Formula; Symmetry; Case; Theory; Remark; Result
PtSi3P2; P1; Se_P center, site 1a at 0.44 0.68 0.33; HSE06; further charges may be stable; "transition level above valence band (+1/0) 1.01 eV; transition level below conduction band (+1/0) 0.01 eV"
Rh3RuLa2Si4; P-4m2; neutral Va_Ru center, Ru-rich; r²SCAN; -; defect formation energy 2.46 eV
AlMnCrV; F-43m; (110) face, AlMnCrV-terminated, with AlMnCrV beneath; r²SCAN; -; surface energy 2.22 J/m2
kesterite-type CZTS; -; neutral Va_Zn center, Zn-rich; r²SCAN; -; defect formation energy 2.27 eV
Cd2HgS3; Cmc2_1; H_i center, in the growth that favours it most; r2SCAN+rVV10 with HSE06 band edges; -; formation energy with Fermi level in mid gap 0.83 eV
wurtzite AlN; P63mc; S on N's site next to interstitial N; HSE06; the host may rearrange around S_N–N_i(+2); net spin moment (charge +2) 0 μB
ZrBaN2; P4/nmm; vanadium atom occupying a Zr lattice site; r2SCAN with HSE06 band edges; further charges may be stable; "unpaired electrons (charge +1) 0.00; unpaired electrons (charge 0) 1"
CaTe2O5; P2_1/c; Cl_O center, site 4e at 0.48 0.61 0.09; r2SCAN with HSE06 band edges; -; emission width at 300 K (hole capture at charge 0) 0.65 eV
stannite-type GaZn2CuS4; -; Mg_Ga center, in the growth that favours it most; r2SCAN with HSE06 band edges; -; formation energy with Fermi level in mid gap 0.11 eV
GaCuU; P6_3/mmc; (11-20) face, GaCuU-terminated, with GaCuU beneath; r²SCAN; -; tensile surface stress averaged over directions 1.7 N/m
Ba3NF3; P2_1/m; O_F center, site 2e at 0.01 0.25 0.11, in equilibrium with the phases into which the crystal would decompose; r2SCAN with HSE06 band edges; further charges may be stable; formation energy with Fermi level at valence band top (charge -1) 1.78 eV
Sn0.952W0.048S2; P-3m1; disordered solid solution; HSE06; -; calculated band gap 1.19 eV
Heusler GaNbNi2; Fm-3m; (111) face, Ga-terminated, with Ni beneath and, on the other side, Ni-terminated, with Nb beneath; r²SCAN; -; "mean surface energy 2.18 J/m²; mean tensile surface stress averaged over directions 0.3 N/m"
Ni4MnEr; F-43m; single chromium impurity atom; r²SCAN; "it replaces Mn; 4f moments left out"; "heat of solution at saturation 0.33 eV; change of volume 0.4 Å³ per solute atom; solute moment -3.7 μB"
wurtzite gallium nitride; P6_3mc; Be_Ga-Cd_Ga associate; r²SCAN; -; transition level above valence band (-1/-2) 0.80 eV
Li4SeO5; C2/c; F_O center, site 8f at 0.18 0.33 0.66; DD-RSH-CAM; -; "transition level above valence band (+1/0) 5.37 eV; transition level below conduction band (+1/0) 2.13 eV; transition level above valence band (0/-1) 5.69 eV; transition level below conduction band (0/-1) 1.81 eV"